Formula & Symmetry & System & Method & Remark & Result \\
\hline
CdTe & F-43m & in biaxial tension in (100), equal strains in the plane, free along its normal & r2SCAN meta-GGA & not checked against measurements; approximate; only a few wavevectors were tested & ideal strength (true stress, limited by phonon instability) 6.23 GPa; biaxial engineering strain at first instability 19.9 % \\
(110) ZnF$_{2}$ surface & - & reaction Zn(PMe3)2* + 2 F* → Zn vacancy + ZnF2(PMe3)2(g) at a top Zn atom (originally bonded to 5 F), surface unit cell of 1.65 nm² & rev-vdW-DF2//r²SCAN+rVV10 & not checked against measurements; a state may be metastable & E$_{des}$ of the etch product 3.17 eV \\
amorphous In-Ga-Zn oxide (In:Ga:Zn = 1:3:6) & - & In atom (neighbours O at 2.09, 2.10, 2.12, 2.17 and 2.24 Å; nearest metal Zn at 3.07 Å; 3.22 Å from the defect) at an O vacancy with one H 2.8 Å away (charge 0; as H on metal; the missing O was bonded to 2 In, 1 Ga and 1 Zn; the metals nearest to the vacant site are In at 1.2 Å, Zn at 1.9 Å, Ga at 2.5 Å, In at 3.2 Å and Zn at 3.4 Å) & LAK on r²SCAN geometries & a learned potential made the glass; it may ionize in a larger cell; this form is never the stable one in HSE06 & s contribution to the local spin moment in the PAW sphere 0.002 electrons; n$_{p}$↑ − n$_{p}$↓ within the atomic PAW sphere -0.001 electrons; spin-up minus spin-down d occupation in the atom's PAW sphere 0.000 electrons \\
amorphous multicomponent oxide with In, Ga and Zn cations in a mole ratio of 3:1:2 & - & O atom (bonded to 2 In, 1 Ga and 1 Zn; 2.53 Å from the defect) at an O vacancy holding one H (charge +1; as H on metal; the missing O was bonded to 3 In and 1 Ga; nearest metals Ga at 1.9 Å, In at 2.2 Å, In at 2.3 Å, In at 2.7 Å and Zn at 3.0 Å) & r2SCAN meta-GGA & not checked against measurements; a learned potential made the glass; without the cell's charged background, about 0.2 eV higher per unit of positive charge; with the core hole its sign may differ & initial-state ΔBE(O 1s) vs. the O mean in the defect-free film -0.25 eV; initial-state chemical shift of the O 1s XPS binding energy from the same atom's defect-free value 0.20 eV \\
Al transport along the coincidence interface of Cu(111) with Ti(0001) & - & 4:3 surface unit cells, twist angle 30°, in-plane strain in Ti of -0.6% and -0.6% & RPBE & the same calculation in r2SCAN missed its lab check; an idealized interface; may depend on the cell's width & aluminum interstitial or interstitialcy migration barrier in the [$\bar{1}$01] direction 0.90 eV; aluminum interstitial or interstitialcy migration barrier in the [1$\bar{2}$1] direction 0.90 eV \\
amorphous In-Ga-Zn oxide (In:Ga:Zn = 3:2:1) & - & O atom (bonded to 3 In; 3.69 Å from the defect) at an O vacancy holding one H (charge +1; as H on metal; the missing O was bonded to 2 In, 1 Ga and 1 Zn; nearest metals Ga at 1.9 Å, Zn at 2.1 Å, In at 2.3 Å, In at 2.7 Å and In at 3.2 Å) & r2SCAN meta-GGA & such values missed their lab check; a learned potential made the glass & NQCC C_Q for ¹⁷O 5.16 MHz; asymmetry parameter η of the electric field gradient tensor 0.45 \\
Pd segregant at the coincidence interface between Rh(111) and β-Si$_{3}$N$_{4}$(0001) & - & interfacial solute density of one atom per 1.56 nm², 25:3 surface cells in coincidence at 30°, Si$_{3}$N$_{4}$ side strained by 2% and 2% & DFT (PBEsol) & the same calculation in r2SCAN missed its lab check; an idealized interface, with no sites tried inside the Si3N4; the fracture surfaces are metastable; includes a transfer of charge that parted faces wouldn't have & Rice-Wang change in work of separation per solute atom, solute on the Si$_{3}$N$_{4}$ fracture surface (negative if embrittling) 0.35 eV \\
α-Al$_{2}$O$_{3}$ & R$\bar{3}$c & nearest-neighbor H$_{\mathrm{i}}$–Ca$_{\mathrm{Al}}$ pair, charge -1, spin 1/2, about C1 symmetry, nucleus: O with 4 Al at 1.86 to 1.98 Å and 1 H at 2.06 Å, 2.06 Å from the atom with the most spin, the lower in isotropic coupling's size of 2 such & HSE06 hybrid DFT & this charge is never the stable one & ¹⁷O A-tensor eigenvalue of smallest magnitude -28.0 MHz; ¹⁷O HFC principal value A$_{ii}$ (second largest in magnitude) -28.1 MHz; ¹⁷O A-tensor eigenvalue of largest magnitude -54.7 MHz; core-polarisation term of the isotropic ¹⁷O HFCC 6.52 MHz \\
the aqueous cleavage of the Si-N bond of Si(NH2)2(OH)-N(SiH3)2 (a cluster model of silicon nitride) by two HF & - & 3 further explicit waters, etchant at 1 mol/L, its parts already together, an alternative to the lowest path found, associative path & ωB97M-V/C-PCM//B3LYP-D4 & this method missed its lab check; the vibrations don't confirm a saddle; ωB97M-V's Si-N barriers are far below those from measured etch rates & overall free-energy barrier ΔG‡ (25 °C, largest climb from the reactants or any earlier minimum) 83.3 kJ mol⁻¹ \\
ordered Ga$_{0.875}$Al$_{0.125}$As & F$\bar{4}$3m & aluminum-site vanadium, alloy with ordered site occupancies, growth conditions best suited to forming the defect, μ_V − μ_V(elemental) = -0.57 eV, μ_Al − μ_Al(elemental) = -0.49 eV & r²SCAN with HSE06 band edges & not checked against measurements & defect formation energy of the +2 charge state for E$_{F}$ at the valence band edge 1.74 eV; defect formation energy of the 0 charge state for E$_{F}$ at the valence band edge 1.17 eV; defect formation energy of the -1 charge state for E$_{F}$ at the valence band edge 2.58 eV; midgap formation energy 1.17 eV \\
clean (100) facet of MgO & - & ordered monolayer of the thiol C6H6S (R-SH → RS* + H*, R = phenyl, H* on a surface anion) & optB88-vdW on rev-vdW-DF2 geometries & this kind of calculation missed its lab check; at one density or more, protons moved, so the layer isn't quite the equation's product & energetically most favorable coverage on a per-molecule basis (out of 3.25, 3.79 and 4.55) 4.55 molecules/nm² \\
reaction H2* + Cl* → HCl* + H* on Sc/Si-terminated ScSi(010) (axes c < a < b) & - & - & harmonic transition-state theory on rev-vdW-DF2 & this method missed its lab check on barriers; freeing the products takes more than this barrier; probably too high; no saddle, and the path may rise further; a reactant or product has no intact minimum & log₁₀(k$_{1}$/s⁻¹), forward step, per site with θ = 1 for each adsorbed reactant, T = 200 °C -7.3; log₁₀(k$_{1}$/s⁻¹), forward step, per site with θ = 1 for each adsorbed reactant, T = 300 °C -3.7; log₁₀(k$_{1}$/s⁻¹), forward step, per site with θ = 1 for each adsorbed reactant, T = 400 °C -1.1 \\